Calculated properties

We ran RPBE on r²SCAN geometries on zinc incorporated on the molybdenum sublattice in MoP [P-6m2] (rich limits set by the pure elements or spontaneous vacancies, ignoring other compounds) (remark: not checked against measurements) and found that its dissolution energy of Zn from bulk Zn (Mo-rich) is 2.73 eV and its dissolution energy of Zn from bulk Zn (P-rich) is 1.48 eV.